Calculated properties

We ran PET-OMat-S (machine-learned potential) on AuCo₃N (Pm3̄m) and found that its V/N is 11 Å3/atom. We ran MACE-MPA-0 (machine-learned potential) on neutral iridium on the tantalum site in Ir₉Ta₂Zr (P4/mmm) (24-atom supercell, elemental reference states) and found that its formation energy E_f is 3.3 eV. When substitutional indium on the germanium site in Co₂Ge (dicobalt germanide) (P4/nmm) (1 in every 8 substituted) is calculated with HISS (remark: doubtful: the run may have ended in a false, metastable or unconverged electronic or spin state), the DOS within ~0.4 eV of E_F is 0.206 states/eV per atom, the spin polarisation of the electronic states near the Fermi level is 32.91 %, the net spin magnetisation per cell is 30.91 μ_B and the maximum atom-resolved spin moment is 2.444 μ_B. We ran r2SCAN on the (101) surface of AuCuIn4 (P4/mmm) (3.7 Å film) and found that its surface energy γ is 0.6 J/m2.